DFT results

r2SCAN+rVV10 gives Tl2Te2O5 [P21/c] a second-order elastic constant C11 of 35.5 GPa, a second-order elastic constant C12 of 11.2 GPa, a second-order elastic constant C13 of 17.4 GPa, a second-order elastic constant C22 of 53.7 GPa, a second-order elastic constant C23 of 19.4 GPa and a second-order elastic constant C33 of 38.4 GPa.
DFT (r2SCAN) predicts that Ba4IrAg2 [C2/m] has a second-order elastic constant C46 of 0.4 GPa.
r2SCAN+rVV10 gives La6Ir2TeSe3 [C2/m] a second-order elastic constant C44 of 43.6 GPa, a second-order elastic constant C55 of 33.1 GPa, a second-order elastic constant C66 of 23.9 GPa, a second-order elastic constant C15 of 10.4 GPa, a second-order elastic constant C25 of -5.4 GPa and a second-order elastic constant C35 of -0.2 GPa.
DFT (r2SCAN) gives ScNi3P2 [C2/m] a second-order elastic constant C11 of 322 GPa, a second-order elastic constant C12 of 120 GPa, a second-order elastic constant C13 of 132 GPa, a second-order elastic constant C22 of 296 GPa, a second-order elastic constant C23 of 133 GPa and a second-order elastic constant C33 of 255 GPa.
DFT (r2SCAN) predicts that ScInF6 [R-3] has a second-order elastic constant C11 of 38.5 GPa, a second-order elastic constant C12 of -21.2 GPa, a second-order elastic constant C13 of 14.3 GPa, a second-order elastic constant C33 of 64.8 GPa, a second-order elastic constant C44 of 38.0 GPa and a second-order elastic constant C14 of -19.5 GPa.
DFT (r2SCAN) predicts that Sc5AgAl4 [P4/mmm] has a second-order elastic constant C11 of 106 GPa, a second-order elastic constant C12 of 66.5 GPa, a second-order elastic constant C13 of 77.3 GPa, a second-order elastic constant C33 of 96.7 GPa, a second-order elastic constant C44 of 84.2 GPa and a second-order elastic constant C66 of 82.9 GPa.
r2SCAN+rVV10 gives NiCoMnSe3 [P21/m] a second-order elastic constant C46 of 13.0 GPa.
r2SCAN+rVV10 predicts that olivine-type Ca2GeS4 has a second-order elastic constant C44 of 23.4 GPa, a second-order elastic constant C55 of 22.8 GPa and a second-order elastic constant C66 of 17.2 GPa.
r2SCAN+rVV10 predicts that Sc(OH)Br2·5H2O [P-1] has a second-order elastic constant C44 of 13.4 GPa, a second-order elastic constant C55 of 11.5 GPa, a second-order elastic constant C66 of 6.9 GPa, a second-order elastic constant C14 of 0.9 GPa, a second-order elastic constant C15 of -3.9 GPa and a second-order elastic constant C16 of -4.0 GPa.
DFT (r2SCAN) gives YZnGa3 [C2] (remark: elastically unstable) a second-order elastic constant C46 of -31.9 GPa.
DFT (r2SCAN) predicts that TiMo3 [Immm] has a second-order elastic constant C11 of 400 GPa, a second-order elastic constant C12 of 144 GPa, a second-order elastic constant C13 of 136 GPa, a second-order elastic constant C22 of 343 GPa, a second-order elastic constant C23 of 206 GPa and a second-order elastic constant C33 of 323 GPa.
DFT (r2SCAN) predicts that stannite-type CFTSe has a second-order elastic constant C11 of 84.8 GPa, a second-order elastic constant C12 of 57.6 GPa, a second-order elastic constant C13 of 52.7 GPa, a second-order elastic constant C33 of 82.1 GPa, a second-order elastic constant C44 of 32.7 GPa and a second-order elastic constant C66 of 38.0 GPa.
DFT (r2SCAN) predicts that CeMnSi [P4/nmm] has a second-order elastic constant C11 of 136 GPa, a second-order elastic constant C12 of 18.1 GPa, a second-order elastic constant C13 of 37.7 GPa, a second-order elastic constant C33 of 96.7 GPa, a second-order elastic constant C44 of 45.4 GPa and a second-order elastic constant C66 of 66.0 GPa.
DFT (r2SCAN) gives MnRhIr4 [C2/m] a second-order elastic constant C44 of 161 GPa, a second-order elastic constant C55 of 164 GPa, a second-order elastic constant C66 of 186 GPa, a second-order elastic constant C15 of 43.8 GPa, a second-order elastic constant C25 of -32.5 GPa and a second-order elastic constant C35 of 2.1 GPa.
DFT (r2SCAN) gives TlEuMo2O8 [Pbcn] a second-order elastic constant C11 of 95.8 GPa, a second-order elastic constant C12 of 24.6 GPa, a second-order elastic constant C13 of 33.2 GPa, a second-order elastic constant C22 of 36.5 GPa, a second-order elastic constant C23 of 26.3 GPa and a second-order elastic constant C33 of 72.3 GPa.
DFT (r2SCAN) predicts that A15 Ti3Au has a second-order elastic constant C11 of 265 GPa, a second-order elastic constant C12 of 88.3 GPa and a second-order elastic constant C44 of 69.8 GPa.